DFT results

crystal	symmetry	method	result
NaAcOSe	P4/nmm	r2SCAN	valence-band separation Ev1 − Ev2 0.00 eV
Mn1 Te4 V2	C2/m	r2SCAN	bulk modulus 53 GPa